Relaxed structures from a DFT study of Mn on Ge's site at the Lomer edge dislocation in Ge (Fd-3m)

They can include metastable forms and reference structures, such as a clean host or a free molecule. Learned potentials proposed many of the starting structures, and made any amorphous part.

The defect in the dipole's cell (Ge559Mn, charge +1, net moment 3.7 μB), relaxed in r2SCAN:
560
Lattice="19.962 -20.1924 -2.0262 19.9653 20.1924 1.9898 0 0 16.0607" pbc="T T T"
Ge 19.939 -18.025 -0.019
Ge 22.087 -16.592 -0.022
Ge 18.035 -16.534 -0.018
Ge 20.487 -12.265 -0.022
Ge 24.496 -12.273 -0.025
Ge 16.6 -12.182 -0.019
Ge 12.668 -12.074 -0.017
Ge 26.566 -10.851 -0.026
Ge 10.654 -10.756 -0.011
Ge 18.571 -10.769 -0.02
Ge 22.498 -10.817 -0.025
Ge 14.669 -10.747 -0.018
Ge 8.64 -6.767 -0.008
Ge 12.638 -6.764 -0.014
Ge 16.518 -6.597 -0.018
Ge 20.397 -6.479 -0.024
Ge 24.428 -6.451 -0.026
Ge 28.557 -6.315 -0.027
Ge 32.658 -6.317 -0.029
Ge 10.638 -5.471 -0.01
Ge 6.773 -5.263 -0.007
Ge 14.505 -5.257 -0.013
Ge 18.358 -5.046 -0.021
Ge 22.341 -5.026 -0.024
Ge 26.401 -4.959 -0.027
Ge 34.814 -4.967 -0.029
Ge 30.605 -4.785 -0.027
Ge 9.387 -1.308 -0.009
Ge 11.881 -1.307 -0.009
Ge 5.618 -0.819 -0.002
Ge 15.647 -0.816 -0.017
Ge 1.579 -0.742 0.003
Ge 19.688 -0.741 -0.019
Ge 23.732 -0.69 -0.022
Ge 37.455 -0.682 -0.025
Ge 27.824 -0.566 -0.028
Ge 33.35 -0.57 -0.041
Ge 34.24 4.173 1.94
Ge 19.642 -19.446 1.987
Ge 22.32 -15.16 1.983
Ge 18.339 -15.126 1.99
Ge 20.386 -13.697 1.981
Ge 24.414 -13.741 1.981
Ge 16.554 -13.524 2.009
Ge 10.644 -9.417 1.994
Ge 14.665 -9.41 1.991
Ge 18.567 -9.38 1.99
Ge 22.5 -9.365 1.983
Ge 26.569 -9.347 1.982
Ge 30.607 -9.342 1.98
Ge 8.629 -8.099 1.999
Ge 12.659 -8.093 1.995
Ge 16.593 -7.966 1.991
Ge 20.496 -7.905 1.986
Ge 24.502 -7.918 1.982
Ge 28.581 -7.833 1.981
Ge 10.636 -4.17 1.997
Ge 6.859 -3.901 2
Ge 14.412 -3.897 1.994
Ge 18.168 -3.63 1.986
Ge 22.157 -3.593 1.983
Ge 26.271 -3.498 1.981
Ge 34.937 -3.506 1.979
Ge 30.61 -3.25 1.982
Ge 8.861 -2.597 1.998
Ge 12.408 -2.595 1.999
Ge 5.178 -2.219 2.004
Ge 16.093 -2.212 1.992
Ge 20.052 -2.149 1.989
Ge 24.076 -2.108 1.986
Ge 37.126 -2.115 1.972
Ge 28.24 -1.975 1.983
Ge 32.967 -1.983 1.983
Ge 8.252 1.972 2.001
Ge 13.013 1.972 1.994
Ge 4.056 2.115 2.005
Ge 17.198 2.114 1.99
Ge 21.246 2.159 1.987
Ge 25.244 2.227 1.984
Mn 32.76 2.337 2.018
Ge 35.822 2.27 1.972
Ge 29.006 2.62 1.988
Ge 10.632 3.239 1.998
Ge 6.272 3.494 2.001
Ge 14.991 3.492 1.996
Ge 19.126 3.596 1.993
Ge 23.146 3.634 1.99
Ge 26.96 3.898 1.983
Ge 30.989 4.011 1.978
Ge 8.617 7.823 1.999
Ge 12.671 7.821 1.997
Ge 16.757 7.914 1.995
Ge 20.773 7.914 1.991
Ge 24.674 7.978 1.985
Ge 28.618 8.092 1.98
Ge 10.643 9.329 1.998
Ge 14.685 9.337 1.996
Ge 18.759 9.363 1.994
Ge 22.7 9.396 1.988
Ge 26.609 9.414 1.985
Ge 24.733 13.578 1.985
Ge 16.827 13.732 1.995
Ge 20.855 13.699 1.991
Ge 22.894 15.13 1.989
Ge 18.911 15.157 1.992
Ge 30.686 5.418 3.934
Ge 20.03 -18.038 3.993
Ge 18.154 -16.55 3.994
Ge 22.137 -16.593 3.991
Ge 20.485 -12.269 3.993
Ge 24.495 -12.274 3.99
Ge 16.603 -12.172 4.017
Ge 12.656 -12.052 4.017
Ge 26.565 -10.852 3.989
Ge 18.576 -10.765 4.004
Ge 22.497 -10.819 3.99
Ge 10.642 -10.744 4.009
Ge 14.67 -10.743 4.004
Ge 8.64 -6.769 4.006
Ge 12.637 -6.764 4.002
Ge 16.518 -6.596 3.998
Ge 20.397 -6.479 3.993
Ge 24.428 -6.451 3.99
Ge 28.557 -6.315 3.99
Ge 32.658 -6.318 3.988
Ge 10.638 -5.471 4.005
Ge 6.774 -5.263 4.007
Ge 14.505 -5.257 4.002
Ge 18.358 -5.046 3.995
Ge 22.341 -5.025 3.993
Ge 26.401 -4.958 3.991
Ge 34.814 -4.968 3.988
Ge 30.606 -4.786 3.989
Ge 9.385 -1.307 4.005
Ge 11.879 -1.306 4.005
Ge 5.615 -0.819 4.01
Ge 15.646 -0.816 3.997
Ge 1.575 -0.743 4.01
Ge 19.685 -0.74 3.993
Ge 23.726 -0.688 3.99
Ge 37.445 -0.678 3.968
Ge 27.81 -0.57 3.994
Ge 33.332 -0.591 4.023
Ge 7.847 0.556 4.009
Ge 13.418 0.558 4.002
Ge 3.734 0.694 4.012
Ge 17.529 0.696 3.999
Ge 21.577 0.749 3.996
Ge 25.609 0.818 3.994
Ge 35.54 0.82 3.984
Ge 29.341 1.284 4.012
Ge 31.784 1.254 3.988
Ge 10.64 4.773 4.006
Ge 6.424 4.956 4.008
Ge 14.857 4.954 4.002
Ge 18.93 5.03 3.998
Ge 22.92 5.052 3.993
Ge 26.773 5.26 3.981
Ge 34.506 5.355 4.021
Ge 8.586 6.304 4.006
Ge 12.695 6.303 4.004
Ge 16.833 6.447 4.002
Ge 20.875 6.484 3.998
Ge 24.76 6.604 3.99
Ge 28.675 6.726 3.962
Ge 32.613 6.817 4.004
Ge 14.685 10.841 4.004
Ge 18.757 10.816 4.001
Ge 22.694 10.791 3.995
Ge 26.598 10.758 3.99
Ge 24.67 12.204 3.993
Ge 16.753 12.264 4.003
Ge 20.763 12.27 3.997
Ge 12.67 12.358 4.005
Ge 23.072 16.55 3.996
Ge 19.086 16.593 4
Ge 21.191 18.034 3.996
Ge 19.672 -19.445 6.003
Ge 22.326 -15.159 5.999
Ge 18.35 -15.131 6.002
Ge 20.388 -13.697 6
Ge 24.417 -13.74 5.997
Ge 16.519 -13.574 6.002
Ge 10.637 -9.412 6.016
Ge 14.664 -9.407 6.01
Ge 18.569 -9.378 6.01
Ge 22.5 -9.366 5.998
Ge 26.568 -9.348 5.997
Ge 30.607 -9.343 5.995
Ge 8.624 -8.095 6.017
Ge 12.656 -8.092 6.011
Ge 16.593 -7.964 6.008
Ge 20.498 -7.903 6.004
Ge 24.502 -7.919 5.998
Ge 28.581 -7.834 5.997
Ge 10.635 -4.169 6.012
Ge 6.858 -3.9 6.013
Ge 14.412 -3.895 6.008
Ge 18.168 -3.627 6
Ge 22.159 -3.589 5.997
Ge 26.27 -3.498 6
Ge 34.951 -3.519 6.005
Ge 30.602 -3.259 6.003
Ge 8.861 -2.596 6.013
Ge 12.408 -2.594 6.013
Ge 5.178 -2.217 6.018
Ge 16.093 -2.21 6.006
Ge 20.053 -2.146 6.003
Ge 24.078 -2.104 5.999
Ge 37.127 -2.106 5.982
Ge 28.241 -1.978 6.002
Ge 32.969 -2.018 6.021
Ge 8.263 1.971 6.016
Ge 13.01 1.972 6.009
Ge 4.09 2.111 6.019
Ge 17.186 2.113 6.006
Ge 21.213 2.156 6.002
Ge 25.17 2.218 5.999
Ge 36.043 2.22 5.983
Ge 28.849 2.611 5.996
Ge 32.383 2.572 5.969
Ge 10.636 3.238 6.013
Ge 6.29 3.494 6.015
Ge 14.985 3.493 6.011
Ge 19.106 3.598 6.008
Ge 23.098 3.638 6.005
Ge 26.847 3.909 5.998
Ge 34.37 3.909 5.973
Ge 30.637 4.174 5.98
Ge 8.617 7.822 6.014
Ge 12.671 7.821 6.012
Ge 16.757 7.914 6.009
Ge 20.773 7.913 6.004
Ge 24.676 7.975 5.997
Ge 28.63 8.073 5.973
Ge 10.643 9.329 6.013
Ge 14.685 9.336 6.011
Ge 18.759 9.362 6.008
Ge 22.701 9.394 6.001
Ge 26.618 9.401 5.988
Ge 24.733 13.579 5.999
Ge 16.826 13.731 6.011
Ge 20.854 13.698 6.006
Ge 22.893 15.13 6.003
Ge 18.911 15.156 6.006
Ge 20.041 -18.037 8.01
Ge 22.144 -16.591 8.008
Ge 18.165 -16.549 8.01
Ge 20.487 -12.269 8.008
Ge 24.495 -12.274 8.005
Ge 16.589 -12.203 8.009
Ge 12.66 -12.077 8.014
Ge 26.565 -10.853 8.004
Ge 10.646 -10.756 8.018
Ge 14.666 -10.755 8.013
Ge 18.563 -10.783 8.009
Ge 22.497 -10.819 8.006
Ge 8.634 -6.763 8.021
Ge 12.635 -6.76 8.015
Ge 16.518 -6.591 8.011
Ge 20.402 -6.472 8.005
Ge 24.428 -6.452 8.006
Ge 28.556 -6.318 8.007
Ge 32.66 -6.32 8.004
Ge 10.635 -5.469 8.02
Ge 6.77 -5.259 8.022
Ge 14.504 -5.254 8.016
Ge 18.36 -5.042 8.01
Ge 22.345 -5.02 8.006
Ge 26.401 -4.96 8.007
Ge 34.82 -4.977 8.009
Ge 30.605 -4.791 8.008
Ge 9.388 -1.309 8.021
Ge 11.882 -1.307 8.021
Ge 5.625 -0.822 8.026
Ge 15.647 -0.816 8.013
Ge 1.595 -0.748 8.028
Ge 19.687 -0.741 8.01
Ge 23.734 -0.689 8.007
Ge 37.483 -0.693 7.993
Ge 27.841 -0.552 8.004
Ge 33.384 -0.565 8.002
Ge 7.854 0.556 8.024
Ge 13.418 0.558 8.017
Ge 3.749 0.694 8.027
Ge 17.529 0.696 8.014
Ge 21.578 0.75 8.011
Ge 25.615 0.824 8.009
Ge 35.608 0.824 7.995
Ge 29.376 1.316 8.001
Ge 31.866 1.312 8.005
Ge 10.64 4.773 8.02
Ge 6.428 4.956 8.023
Ge 14.855 4.955 8.018
Ge 18.922 5.031 8.014
Ge 22.906 5.055 8.011
Ge 26.753 5.268 8.005
Ge 34.471 5.274 7.985
Ge 30.625 5.469 7.995
Ge 8.587 6.304 8.021
Ge 12.694 6.303 8.019
Ge 16.829 6.448 8.017
Ge 20.866 6.487 8.014
Ge 24.743 6.61 8.009
Ge 28.628 6.768 8
Ge 32.611 6.785 7.997
Ge 14.685 10.84 8.019
Ge 18.757 10.815 8.016
Ge 22.694 10.789 8.008
Ge 26.602 10.75 7.997
Ge 24.672 12.199 8.003
Ge 16.754 12.264 8.018
Ge 20.764 12.269 8.012
Ge 12.67 12.356 8.021
Ge 23.073 16.55 8.01
Ge 19.086 16.598 8.009
Ge 21.192 18.037 8.009
Ge 19.674 -19.445 10.018
Ge 22.327 -15.158 10.017
Ge 18.352 -15.13 10.018
Ge 20.39 -13.696 10.016
Ge 24.418 -13.74 10.014
Ge 16.522 -13.572 10.017
Ge 10.636 -9.41 10.018
Ge 14.663 -9.406 10.014
Ge 18.571 -9.374 10.005
Ge 22.499 -9.367 10.013
Ge 26.567 -9.35 10.013
Ge 30.607 -9.344 10.011
Ge 8.623 -8.094 10.027
Ge 12.656 -8.091 10.022
Ge 16.593 -7.963 10.017
Ge 20.499 -7.9 10.009
Ge 24.501 -7.921 10.014
Ge 28.58 -7.837 10.012
Ge 10.636 -4.169 10.028
Ge 6.86 -3.901 10.031
Ge 14.413 -3.895 10.024
Ge 18.169 -3.628 10.016
Ge 22.159 -3.59 10.014
Ge 26.275 -3.493 10.012
Ge 34.948 -3.503 10.01
Ge 30.611 -3.248 10.012
Ge 8.863 -2.596 10.029
Ge 12.409 -2.595 10.029
Ge 5.181 -2.218 10.035
Ge 16.094 -2.211 10.022
Ge 20.053 -2.146 10.019
Ge 24.079 -2.105 10.016
Ge 37.14 -2.112 10.002
Ge 28.248 -1.968 10.013
Ge 32.975 -1.978 10.012
Ge 8.266 1.97 10.031
Ge 13.011 1.972 10.025
Ge 4.097 2.111 10.035
Ge 17.185 2.113 10.021
Ge 21.212 2.156 10.018
Ge 25.17 2.22 10.015
Ge 36.058 2.223 10.002
Ge 28.851 2.601 10.011
Ge 32.397 2.601 10.013
Ge 10.637 3.238 10.028
Ge 6.294 3.495 10.031
Ge 14.984 3.493 10.026
Ge 19.105 3.598 10.023
Ge 23.096 3.639 10.021
Ge 26.85 3.907 10.014
Ge 34.389 3.918 10
Ge 30.626 4.175 10.009
Ge 8.617 7.822 10.03
Ge 12.67 7.821 10.028
Ge 16.755 7.914 10.025
Ge 20.769 7.914 10.021
Ge 24.668 7.98 10.016
Ge 28.605 8.1 10.01
Ge 10.643 9.328 10.029
Ge 14.684 9.336 10.027
Ge 18.757 9.363 10.024
Ge 22.695 9.398 10.019
Ge 26.599 9.421 10.015
Ge 24.737 13.571 10.014
Ge 16.832 13.725 10.03
Ge 20.854 13.699 10.019
Ge 22.897 15.126 10.017
Ge 18.912 15.159 10.018
Ge 20.033 -18.038 12.028
Ge 22.139 -16.592 12.025
Ge 18.158 -16.549 12.025
Ge 20.485 -12.269 12.025
Ge 24.495 -12.274 12.022
Ge 16.61 -12.163 11.997
Ge 12.654 -12.049 12.01
Ge 26.565 -10.853 12.021
Ge 18.581 -10.759 12.011
Ge 22.496 -10.821 12.023
Ge 10.641 -10.741 12.027
Ge 14.67 -10.742 12.021
Ge 8.639 -6.768 12.038
Ge 12.637 -6.763 12.031
Ge 16.518 -6.596 12.026
Ge 20.397 -6.479 12.02
Ge 24.428 -6.451 12.018
Ge 28.556 -6.316 12.018
Ge 32.659 -6.318 12.016
Ge 10.637 -5.47 12.036
Ge 6.773 -5.262 12.04
Ge 14.505 -5.256 12.032
Ge 18.358 -5.045 12.024
Ge 22.341 -5.025 12.022
Ge 26.402 -4.958 12.018
Ge 34.816 -4.969 12.014
Ge 30.606 -4.788 12.016
Ge 9.389 -1.309 12.037
Ge 11.882 -1.308 12.036
Ge 5.625 -0.821 12.043
Ge 15.647 -0.816 12.029
Ge 1.596 -0.75 12.044
Ge 19.687 -0.741 12.026
Ge 23.735 -0.688 12.023
Ge 37.484 -0.693 12.01
Ge 27.842 -0.553 12.021
Ge 33.387 -0.561 12.02
Ge 7.854 0.556 12.04
Ge 13.418 0.557 12.033
Ge 3.749 0.694 12.043
Ge 17.529 0.696 12.03
Ge 21.579 0.75 12.026
Ge 25.617 0.824 12.024
Ge 35.61 0.826 12.012
Ge 29.377 1.317 12.022
Ge 31.866 1.314 12.022
Ge 10.641 4.772 12.037
Ge 6.428 4.956 12.039
Ge 14.855 4.954 12.034
Ge 18.923 5.031 12.03
Ge 22.907 5.054 12.027
Ge 26.756 5.267 12.022
Ge 34.475 5.277 12.01
Ge 30.625 5.473 12.019
Ge 8.587 6.304 12.037
Ge 12.694 6.303 12.035
Ge 16.829 6.448 12.033
Ge 20.867 6.487 12.03
Ge 24.745 6.609 12.025
Ge 28.629 6.77 12.022
Ge 32.612 6.786 12.012
Ge 14.686 10.839 12.035
Ge 18.76 10.812 12.034
Ge 22.693 10.792 12.027
Ge 26.6 10.752 12.03
Ge 24.671 12.202 12.028
Ge 16.757 12.259 12.036
Ge 20.762 12.272 12.029
Ge 12.671 12.354 12.037
Ge 23.078 16.547 12.025
Ge 19.094 16.59 12.029
Ge 21.199 18.034 12.025
Ge 19.647 -19.444 14.035
Ge 22.321 -15.159 14.034
Ge 18.338 -15.128 14.032
Ge 20.385 -13.698 14.036
Ge 24.414 -13.741 14.03
Ge 16.568 -13.51 14.004
Ge 10.643 -9.417 14.042
Ge 14.665 -9.41 14.033
Ge 18.567 -9.381 14.029
Ge 22.5 -9.365 14.028
Ge 26.568 -9.347 14.027
Ge 30.607 -9.342 14.025
Ge 8.629 -8.099 14.047
Ge 12.658 -8.093 14.039
Ge 16.593 -7.965 14.034
Ge 20.496 -7.905 14.029
Ge 24.502 -7.918 14.027
Ge 28.581 -7.833 14.026
Ge 10.636 -4.17 14.043
Ge 6.859 -3.901 14.047
Ge 14.413 -3.897 14.039
Ge 18.168 -3.629 14.031
Ge 22.158 -3.591 14.029
Ge 26.271 -3.497 14.025
Ge 34.947 -3.508 14.022
Ge 30.603 -3.255 14.022
Ge 8.862 -2.596 14.044
Ge 12.408 -2.595 14.044
Ge 16.094 -2.212 14.037
Ge 20.053 -2.147 14.035
Ge 24.078 -2.106 14.031
Ge 37.129 -2.105 14.023
Ge 28.243 -1.976 14.026
Ge 32.964 -1.997 14.012
Ge 8.264 1.971 14.048
Ge 13.011 1.972 14.041
Ge 17.187 2.112 14.037
Ge 21.215 2.156 14.033
Ge 25.175 2.218 14.031
Ge 36.048 2.223 14.022
Ge 28.857 2.609 14.03
Ge 10.636 3.238 14.044
Ge 6.291 3.494 14.047
Ge 14.986 3.493 14.042
Ge 19.108 3.598 14.039
Ge 23.101 3.638 14.036
Ge 26.853 3.908 14.032
Ge 34.38 3.917 14.021
Ge 30.638 4.18 14.035
Ge 8.616 7.822 14.046
Ge 12.671 7.82 14.043
Ge 16.758 7.914 14.041
Ge 20.774 7.912 14.039
Ge 24.676 7.976 14.034
Ge 28.628 8.076 14.046
Ge 10.643 9.327 14.045
Ge 14.685 9.336 14.043
Ge 18.761 9.361 14.042
Ge 22.701 9.395 14.035
Ge 26.617 9.403 14.041
Ge 24.733 13.58 14.032
Ge 16.829 13.73 14.041
Ge 20.854 13.7 14.038
Ge 22.893 15.132 14.035
Ge 18.912 15.16 14.04
Ge 5.179 -2.217 14.051
Ge 4.092 2.111 14.051
Ge 32.391 2.586 14.053
Ge 13.419 0.557 16.048
Ge 17.531 0.695 16.045
Ge 21.581 0.748 16.041
Ge 25.617 0.817 16.038
Ge 35.561 0.822 16.025
Ge 29.354 1.295 16.025
Ge 31.811 1.292 16.047
Ge 14.858 4.954 16.049
Ge 18.93 5.03 16.046
Ge 22.921 5.052 16.045
Ge 26.775 5.262 16.044
Ge 34.521 5.38 15.956
Ge 16.834 6.447 16.049
Ge 20.877 6.484 16.047
Ge 24.76 6.605 16.043
Ge 32.611 6.82 16.001
Ge 14.685 10.841 16.05
Ge 18.757 10.816 16.047
Ge 22.694 10.791 16.041
Ge 26.598 10.758 16.039
Ge 24.669 12.205 16.039
Ge 16.753 12.265 16.049
Ge 20.763 12.27 16.044
Ge 19.087 16.597 16.049
Ge 23.073 16.552 16.044
Ge 21.193 18.039 16.044
Ge 7.849 0.556 16.055
Ge 3.737 0.694 16.058
Ge 10.64 4.773 16.052
Ge 6.425 4.955 16.055
Ge 30.684 5.417 16.084
Ge 8.586 6.303 16.053
Ge 12.695 6.302 16.051
Ge 28.676 6.729 16.059
Ge 12.67 12.357 16.051
